r2SCAN gives Al3 O7 V1(01-12) surface in R3m, No. 160 a surface formation energy of 1.37 J/m^2.

r2SCAN predicts that Al2 Os1(110) surface in I4/mmm, No. 139 has a surface formation energy of 2.18 J/m^2.

r2SCAN+rVV10 gives Mn1 Ru1 Tc3 V3(11-20) surface in R3m, No. 160 a surface formation energy of 3.27 J/m^2.

PBEsol predicts that Al1 C1 Mn2(20-21) surface in P6$_{3}$/mmc, No. 194 has a surface formation energy of 2.08 J/m^2.

r2SCAN predicts that As1 Cd1 Cs4 Sb1(11-20) surface in R3m, No. 160 has a surface formation energy of 0.22 J/m^2.

r2SCAN predicts that Ca4 Fe2 Ga1 Mn2 O24 Y4 Zr3(100) surface in Cc, No. 9 has a surface formation energy of 1.56 J/m^2.

r2SCAN predicts that the (100) surface of ScZnIn in F-43m has a surface formation energy of 1.43 J/m^2.

r2SCAN+rVV10 gives As3 Au1(100) surface in I-42d, No. 122 a surface formation energy of 0.48 J/m^2.

r2SCAN predicts that Al1 Fe4 Ge1 O8(100) surface in P2$_{1}$3, No. 198 has a surface formation energy of 1.06 J/m^2.

r2SCAN predicts that Ni1 Pd3 Si4(10-2) surface in P2$_{1}$/m, No. 11 (no spin) has a surface formation energy of 1.48 J/m^2.

r2SCAN predicts that B8 Ga1 Ti3(21-31) surface in P6/mmm, No. 191 has a surface formation energy of 2.44 J/m^2.

r2SCAN gives Au2 Ga3 Zn1(100) surface in P4/nmm, No. 129 a surface formation energy of 0.79 J/m^2.